First-principles data

Formula	Symmetry	System	Method	Result
β-Sn	I41/amd	+1.6% biaxial strain in the (100) plane	HSE06	lowest optical-branch frequency at the BZ center (negative for an imaginary mode) 45.63 cm^-1
tetragonal In5PAs4	I-4m2	(001)-plane biaxial strain: +1.2%	PBEsol	lowest optical-branch frequency at the BZ center (negative for an imaginary mode) 43.16 cm^-1
Sn2Cd4SeTe5	P3m1	on the lattice of Sn2Ge4SeTe5	PET-MAD-S 1.6 (machine-learned potential)	lowest optical-branch frequency at the BZ center (negative for an imaginary mode) 19.62 cm^-1
hexagonal Hf2SiN	P63/mmc	-	HSE06	lowest optical-branch frequency at the BZ center (negative for an imaginary mode) 69.89 cm^-1
trigonal Mo2W2S7Se	P3m1	(0001)-plane biaxial strain: +0.75%	rVV10	lowest optical-branch frequency at the BZ center (negative for an imaginary mode) 16.54 cm^-1
MgPd2As	Fm-3m	-	PBEsol	lowest optical-branch frequency at the BZ center (negative for an imaginary mode) 94.90 cm^-1
orthorhombic ZnHgBeS3	Imm2	-	r2SCAN	lowest optical-branch frequency at the BZ center (negative for an imaginary mode) 33.17 cm^-1
rhombohedral Tl2SrSb2	R-3m	-	PET-OMat-S (machine-learned potential)	lowest optical-branch frequency at the BZ center (negative for an imaginary mode) 41.42 cm^-1
trigonal Rb3ClBr2	P-3m1	same cell size and shape as Cs3ClBr2	MACE-MPA-0 (machine-learned potential)	lowest optical-branch frequency at the BZ center (negative for an imaginary mode) 28.76 cm^-1
rhombohedral GaInZn3S6	R3m	-	PBEsol	lowest optical-branch frequency at the BZ center (negative for an imaginary mode) 36.21 cm^-1
Pb4GeS3Se2	I4mm	on the lattice of Pb4SnS3Se2	PET-OMAD-S (machine-learned potential)	lowest optical-branch frequency at the BZ center (negative for an imaginary mode) -102.7 cm^-1
orthorhombic Al3InP4	Amm2	P = 3 GPa	r2SCAN	lowest optical-branch frequency at the BZ center (negative for an imaginary mode) 68.38 cm^-1; κ_l,avg (300 K) 37.97 W/m·K; direction-averaged lattice contribution to the thermal conductivity at 300 K with every element isotopically pure 38.05 W/m·K
K3NbO4	I4/mmm	-	MACE-MPA-0 (machine-learned potential)	lowest optical-branch frequency at the BZ center (negative for an imaginary mode) -470.8 cm^-1
tetragonal Au2WTi5	P-4m2	-	PET-OMat-S (machine-learned potential)	lowest optical-branch frequency at the BZ center (negative for an imaginary mode) 88.17 cm^-1
MgCd2ZnTe4	I-4	-	PBEsol	lowest optical-branch frequency at the BZ center (negative for an imaginary mode) 39.72 cm^-1
rhombohedral Zn3BeTe4	R3m	-	r2SCAN	lowest optical-branch frequency at the BZ center (negative for an imaginary mode) 37.52 cm^-1; average high-frequency dielectric constant 7.572; directionally averaged long-wavelength refractive index 2.752; optical anisotropy Δn (n_e − n_o) 0.012